Calculated properties

| Formula | Space group | Case | Theory | Remark | Result |
|---|---|---|---|---|---|
| [Ru(C2H3N3)2(H2O)4]3+ cation in aqueous media | - | octahedral, doublet, ligand bound by 2 ring N, protonated at ring N ×2; ligand, in any protonation state: 1,2,4-triazole | ωB97M-V/SMD//B3LYP-D4 with 12 explicit outer waters | - | total IAO charge on the outer water molecules 0.72 e |
| isolated system of one neutral oxygen atom and one neutral strontium atom | - | energy: CM frame, scattering: classical, potential: repulsive part, state: lowest found | scalar-relativistic CCSD(T) | not checked against measurements | σm at 100 eV 2.63 Å²; σm at 300 eV 1.60 Å²; σm at 1000 eV 0.770 Å²; σm at 3000 eV 0.342 Å² |
| the gas-phase reaction B(vinyl)Cl2 → BCl2 + vinyl | - | - | ωB97M-V//PBE0-D3(BJ) | not checked against measurements | DH_298 (bond dissociation enthalpy) 493.4 kJ/mol; ΔrG (298 K, 1 bar) 440 kJ/mol; ΔrG (500 K, 1 bar) 404 kJ/mol; ΔrG (700 K, 1 bar) 368 kJ/mol |
| InGaZnO4 (amorphous, low density, 5.24 g/cm³) | - | O atom (of a hydroxyl; neighbours In at 2.27 Å (which has 5 O), In at 2.31 Å (6 O), In at 2.31 Å (5 O); H at 0.997 Å; 1.0 Å from the defect) at interstitial H (charge -1; as a hydroxyl; nearest metals In at 2.6 Å, In at 2.6 Å, Ga at 2.7 Å, Ga at 2.8 Å and In at 2.8 Å) | LAK on r2SCAN geometries | such values missed their lab check; a learned potential made the glass; metals trap two of the electrons, and in HSE06 such forms are almost never as stable as charge +1 | NQCC C_Q for ¹⁷O -4.29 MHz; EFG tensor asymmetry 0.55 |
| HF(ads) → F(ads) + H(ads) on Ir(111) with 7.8 F atoms per nm² preadsorbed | - | lateral cell area: 1.03 nm² | r2SCAN+rVV10//rev-vdW-DF2 | the same calculation in rev-vdW-DF2 missed its lab check on clean surfaces' barriers; only an estimate, as no saddle converged; a reactant or product has no intact minimum | activation energy of the reverse reaction from the separately adsorbed products 0.65 eV; TS energy vs. gas-phase reactant 0.36 eV; ΔΔE_TS (covered − clean, each vs. gas phase) 0.14 eV |
| gas-phase reaction Si(NMe2)3(OSiH3) → Si(NMe2)3 + OSiH3 | - | - | PBE0-D3(BJ) | - | r(Si-O), leaving ligand, reactant geometry 1.648 Å; total Wiberg-Mayer bond index to the leaving ligand 0.72; relaxed force constant of the bond that breaks 425 N/m; sum of Bader atomic charges over the leaving ligand in the reactant -0.84 e; electronic dissociation energy to unrelaxed fragments 579 kJ/mol |
| Ga on Hf's site near the interface of amorphous HfO2 on amorphous InGaZn4O7 | - | 6.1 Å into the amorphous HfO2 from interface 1, at a site bonded to 7 O | TASK | one site in one model; includes a wider rearrangement of the stack; the same calculation in HSE06 missed its lab check | U_eff (q = 0) -0.44 eV |
| the aqueous conversion of [Co(C3H6NO3)(H2O)4]⁺ (octahedral, quartet, ligand bound by 1 amine N and 1 carboxyl O, protonated at alcohol O) to [Co(C3H6NO3)(H2O)3]⁺ (octahedral, quartet, ligand bound by 1 alcohol OH, 1 amine N and 1 carboxyl O, protonated at coordinated alcohol O) | - | balanced by liquid water; ligand, in any protonation state: L-serinate | ωB97M-V/SMD//B3LYP-D4 with no outer waters | not checked against measurements | standard Gibbs energy change at 25 °C -1.8 kJ/mol |
| HfF2⁺ + NH3 + 2e⁻ channel in electron ionization of gas-phase HfF2(NH3) | - | - | CCSD(T)//ωB97X-D3(BJ) | not checked against measurements; the spin-orbit correction may lower a closed shell slightly too much | 0 K thermochemical threshold energy 8.71 eV |
| a-Ta2O5 with a surface OH coverage of 4.7 per nm² | - | reaction [C6H6N]* + MoCl5 → Cl* + [C6H6N]MoCl4* at a full inhibitor layer of aniline (bound by aniline + OH* → C6H6N* + H2O; 3.9 per nm²), 1.27 nm² supercell, gas pressure 10 Pa | transition-state theory on HSE06-D3(BJ)//r2SCAN+rVV10 | not checked against measurements; from a constrained structure, not a true saddle; its electronic state is in doubt; one patch of a glass that a learned potential made; the adsorbed precursor is ionized, so this holds only at about one per cell; the slab has a lower form; the top may be a constrained point on the way into the layer; with estimated vibrations | Arrhenius activation energy for reaction from the adsorbed state (400 °C) 0.60 eV; log10 of the forward rate constant from the adsorbed state (s⁻¹) at 400 °C 8.1; log10 of the site-normalised forward rate (s⁻¹) at 400 °C, reverse step neglected 2.3 |
| strained Si(001)-2x1:Cl (−1.5% in-plane, negative for compression) | - | reaction SiH4(g) + Cl* → H* + SiH3Cl(g) (exchange with a surface group; the two bonds swap partners) at a surface Si atom, lateral cell area of 2.29 nm² | HSE06-D3(BJ)//r2SCAN+rVV10 | not checked against measurements | barrier height referenced to the adsorbed state 1.58 eV; transition-state energy relative to the separated reactants 1.40 eV; reverse barrier from the adsorbed products 1.30 eV |
| Hf-site Mn in free-standing 1T-HfSe2 single layer | - | - | dielectric-dependent range-separated hybrid r2SCAN | such values missed their lab check | ε(−1/0) − Ev 0.87 eV; Ec − ε(−1/0) 1.18 eV; defect level ε(0/-1) with respect to the vacuum level -5.62 eV; ε(−2/−1) − Ev 1.42 eV; Ec − ε(−2/−1) 0.64 eV; defect level ε(-1/-2) with respect to the vacuum level -5.08 eV |
| a-SiO2 with a surface OH coverage of 4.1 per nm² | - | reaction O-H* + Ru(EtCp)2 → O-Ru(EtCp)* + EtCpH (Ru(EtCp)2 = bis(ethylcyclopentadienyl)ruthenium) at a full inhibitor layer of 1,2,4-triazole (bound by triazole + OH* → C2H2N3* + H2O; 3.4 per nm²), less one molecule per cell,, 1.45 nm² supercell, gas pressure 10 Pa | transition-state theory on optB88-vdW//r2SCAN+rVV10 | not checked against measurements; one patch of a glass that a learned potential made; the slab has a lower form; with estimated vibrations | Arrhenius activation energy for reaction from the adsorbed state (250 °C) 2.01 eV; log10 of the forward rate constant from the adsorbed state (s⁻¹) at 250 °C -8.3; common logarithm of the rate coefficient for the reverse process (per second) at 250 °C 4.5; Ea,des of the gaseous product at 250 °C (Arrhenius) 1.37 eV; log10[k_des(product) (s⁻¹)] at 250 °C 4.6; log10 of the reaction probability at 250 °C -16.6 |
| monoclinic HfO2 | P21/c | Al on Hf's site next to interstitial H, charge +1, spin 1/2, about C1 symmetry, nucleus: Hf with 7 O at 2.03 to 2.20 Å, 2.2 Å from the atom with the most spin | PBEsol on HSE06 geometries | a lower, rearranged state exists; the isotropic part lacks core polarization | A_iso(¹⁷⁷Hf) -12.6 MHz; ¹⁷⁷Hf anisotropic hyperfine parameter b (A∥ = a + 2b) -0.56 MHz |
| CHOH* dissociation into CH* and OH* on the Co/Si-terminated CoSi2(110) surface | - | - | RPBE//rev-vdW-DF2 | not checked against measurements | reaction energy with each species adsorbed separately -1.18 eV |
| amorphous In-Ga-Zn oxide (In:Ga:Zn = 4:1:1) | - | O atom (bonded to 3 In; 3.01 Å from the defect) at an O vacancy holding two H (charge +2; as one H on metal and a hydroxyl; the missing O was bonded to 4 In; nearest metals In at 2.1 Å, In at 2.2 Å, In at 2.3 Å, In at 2.7 Å and In at 3.6 Å) | r²SCAN | not checked against measurements; a learned potential made the glass; includes a lasting rearrangement of the glass; without the cell's charged background, about 0.2 eV higher per unit of positive charge; with the core hole its sign may differ | O 1s XPS binding energy shift (initial-state approximation) referenced to the mean of all O sites in the defect-free film 0.23 eV; O 1s binding energy shift in the initial-state approximation, relative to the same atom without the defect 0.29 eV |